First-principles data

Fe<sub>8</sub>Al<sub>3</sub> [R-3m, no. 166], spin-restricted by WC (remark: doubtful: it includes the strain energy of another functional's geometry) → total energy with respect to the ferromagnetically initialised solution 379.1 meV per Fe atom
Sc3FeO6 [Cmc21], no spin by LAK (remark: doubtful: it includes the strain energy of another functional's geometry) → total energy with respect to the ferromagnetically initialised solution 2729 meV per Fe atom
BaFeSbO<sub>6</sub> [P312, no. 149], spin-restricted by DFT-r2SCAN → total energy with respect to the ferromagnetically initialised solution 1727 meV per Fe atom
BaLaFeSnO<sub>6</sub> [Pc, no. 7], spin-restricted by DFT-r2SCAN → total energy with respect to the ferromagnetically initialised solution 1963 meV per Fe atom
CaFeSi<sub>2</sub>O<sub>6</sub> hedenbergite, spin-restricted by PBEsol+U (remark: doubtful: it includes the strain energy of another functional's geometry) → total energy with respect to the ferromagnetically initialised solution 1385 meV per Fe atom
Fe2Pd6Au [Fmmm], no spin by r2SCAN-L (remark: doubtful: it includes the strain energy of another functional's geometry) → total energy with respect to the ferromagnetically initialised solution 1408 meV per Fe atom
FeCSi [C2/m, no. 12], alternating spin-up and spin-down (010) planes by WC (remark: doubtful: it includes the strain energy of another functional's geometry) → total energy with respect to the ferromagnetically initialised solution -26.95 meV per Fe atom
FeSnPb [Ima2, no. 46], alternating spin-up and spin-down (100) planes by rMS-RPBEl (remark: doubtful: it includes the strain energy of another functional's geometry) → total energy with respect to the ferromagnetically initialised solution 263.7 meV per Fe atom
ZrFe<sub>5</sub>B<sub>2</sub> [Immm, no. 71], spin-restricted by DFT-HSE06 (remark: doubtful: it includes the strain energy of another functional's geometry) → total energy with respect to the ferromagnetically initialised solution 1617 meV per Fe atom
FeSn2 [Fddd], spins alternating (010) planes by DFT-r2SCAN (remark: doubtful: it includes the strain energy of another functional's geometry) → total energy with respect to the ferromagnetically initialised solution 216.7 meV per Fe atom
YFe<sub>2</sub>Al<sub>2</sub> [I4/mmm, no. 139], spin-restricted by RPA@PBEsol (remark: doubtful: it includes the strain energy of another functional's geometry) → total energy with respect to the ferromagnetically initialised solution 39.62 meV per Fe atom
FeNbF6 [Fm-3m], spins alternating (001) planes by vdW-DF2 (remark: doubtful: it includes the strain energy of another functional's geometry) → total energy with respect to the ferromagnetically initialised solution 76.45 meV per Fe atom
Ta<sub>2</sub>WFe [P4/mmm, no. 123], alternating spin-up and spin-down (100) planes by r2SCAN-L (remark: doubtful: it includes the strain energy of another functional's geometry) → total energy with respect to the ferromagnetically initialised solution 62.23 meV per Fe atom
Fe<sub>5</sub>Pt<sub>6</sub>Pd [Cmmm, no. 65], spin-restricted by DFT-r2SCAN (remark: doubtful: it includes the strain energy of another functional's geometry) → total energy with respect to the ferromagnetically initialised solution 1526 meV per Fe atom
Sc<sub>2</sub>FeZn<sub>4</sub>Ge<sub>2</sub> [I4/mmm, no. 139], spin-restricted by DFT (LDA) (remark: doubtful: it includes the strain energy of another functional's geometry) → total energy with respect to the ferromagnetically initialised solution 306.0 meV per Fe atom
Fe<sub>5</sub>Pb [P4/mmm, no. 123], alternating spin-up and spin-down (110) planes by vdW-DF (remark: doubtful: it includes the strain energy of another functional's geometry) → total energy with respect to the ferromagnetically initialised solution 234.7 meV per Fe atom